First-principles data

YCuSe2 (space group P2/m) | r2SCAN | volume: 23 Å³ per atom
SrCa2PbTeSe3 (space group Pm) | r2SCAN-L | volume: 30 Å³ per atom
NbZr5C6 (space group P-3m1) | PET-OMAD-S (machine-learned potential) | volume: 12 Å³ per atom
TiPd2 (space group I4/mmm), +3% uniaxial strain along [100] | HSE06 | volume: 15 Å³ per atom
ordered BaSe0.25Te0.75 (space group Cmmm), (001) biaxial strain, ε = +0.8% | r2SCAN | volume: 43 Å³ per atom
Pd3Al2GaO6 (space group C2/m) | HSE06 | volume: 11 Å³ per atom
MgRuO4 (space group Pnc2), (001) biaxial strain, ε = -0.8% | LDA | volume: 10 Å³ per atom
Ge3Si (space group Pmma) | r2SCAN+SOC | volume: 22 Å³ per atom
MgCdZn2S4 (space group I-42m), +1.5% uniaxial strain along [110] | PBEsol | volume: 21 Å³ per atom
SiCl3 (space group R-3) | PET-OMAD-S+D3(BJ) (machine-learned potential) | volume: 27 Å³ per atom
Mg3Cd2ZnS6 (space group P3m1) | r2SCAN | volume: 23 Å³ per atom
Ga4AsBi3 (space group P-43m) | r2SCAN | volume: 30 Å³ per atom